Computed values

AgPuCl6 in R-3 / r²SCAN+rVV10 / electron eff. mass (ab plane) 44 m_e / effective mass of electrons along the crystallographic c axis 15 m_e
MnCr2O8 in P-3 / r²SCAN+U+rVV10 / electron eff. mass (ab plane) 4.8 m_e / effective mass of electrons along the crystallographic c axis 19 m_e
La$_2$Mo$_2$O$_7$ in #58 / r²SCAN+U / effective mass of electrons along the crystallographic c axis 0.81 m_e / effective electron mass in the a direction 1.2 m_e
Rb$_3$YNp$_2$S$_6$ in #12 / r²SCAN+rVV10 / electron effective mass along b 0.35 m_e / effective electron mass in the a direction 0.35 m_e / conduction-band effective mass normal to the (001) plane 0.72 m_e
NiGa$_2$Cl$_8$ in #15 / r²SCAN+U+rVV10 / electron effective mass along b 11 m_e
RaPoI in #71 / r²SCAN+rVV10 / electron effective mass along b 0.089 m_e / effective electron mass in the a direction 9.0 m_e
Rb3Mg2CdF9 in P-3m1 / r²SCAN / electron eff. mass (ab plane) 0.60 m_e / effective mass of electrons along the crystallographic c axis 0.69 m_e
KSiBO4 in P31c / r²SCAN / electron eff. mass (ab plane) 0.53 m_e / effective mass of electrons along the crystallographic c axis 0.55 m_e
FrZnF4 in I4/mcm / r²SCAN / electron eff. mass (ab plane) 1.5 m_e
HfSnSi$_2$O$_7$ in #5 / r²SCAN / conduction-band effective mass at 22° from the c axis 0.68 m_e / electron effective mass along b 1.4 m_e / electron effective mass along a direction 4° from [101] 3.5 m_e
PtC$_8$H$_{12}$S$_4$ in #2 / r²SCAN+rVV10 / electron effective mass along a direction 13° from [1−1−1] 1.4 m_e / electron effective mass along a direction 4° from [1−11] 2.8 m_e / electron effective mass along a direction 10° from [11−1] 10 m_e
tetragonal rubidium actinium fluoride RbAcF4 in #123 / r²SCAN / electron eff. mass (ab plane) 0.54 m_e / effective mass of electrons along the crystallographic c axis 0.52 m_e